## ordered TaW0.5Mo0.5Se4 (space group P-6m2, #187), chlorine-on-selenium substitution (ClSe) (site 2 of 4), 1 out of 32
r2SCAN+D3(BJ) results
ΔE_sub: 0.48 eV

## lutetium sesquitelluride (Lu2Te3) (space group R-3, #148)
r2SCAN results
formation energy per atom: -1.56 eV per atom

## LaPtAuAl2 (space group P4/nmm), (100) surface, 8.7 Å film
GAM results
DOS within ~0.2 eV of EF: 0.714 states/eV per atom

## CuNi2 (space group C2/c, #15)
EAM (force field) results
mean atomic volume: 11.4 Å³/atom

## TiRuIrSn (space group I-4m2)
PBEsol results
DOS within ~0.4 eV of EF: 0.370 states/eV per atom

## BBe2H3O5 (space group P1, #1), ultrathin sheet, 1 layer thick
LDA results
remark: doubtful
VBM depth below vacuum: 4.59 eV

## PSc6Se2Te3 (space group C2/m, #12)
r2SCAN+SOC results
DOS within ~0.4 eV of EF: 0.454 states/eV per atom

## Hf2S4Se2Sn (space group Cm, #8), neutral hafnium vacancy (VHf) (site 1 of 2), relative to the pure elements, supercell of 27 atoms
LDA results
remark: doubtful: it includes the strain energy of another functional's geometry
ΔEf: 7.56 eV

## LaNiSb2 (space group P4/nmm, #129), neutral antimony-on-nickel antisite (SbNi), 32 atoms/cell
PBEsol results
DOS within ~0.4 eV of EF: 0.580 states/eV per atom

## Au5Cu6Pt (space group Immm, #71), neutral copper vacancy (VCu) (next to 7 Au, 4 Cu and 1 Pt), 36 atoms/cell
r2SCAN results
mean outward relaxation of the nearest neighbours around the defect: -0.024 Å
maximum host-atom displacement: 0.066 Å

## AsS2Sb2 (space group C2/m, #12)
LDA results
calculated energy gap between occupied and unoccupied states: 0.081 eV

## Al5CoPd4(101) slab (space group P4/mmm, #123), 11.6-Å-thick slab
optPBE-vdW results
E_vac − EF: 4.41 eV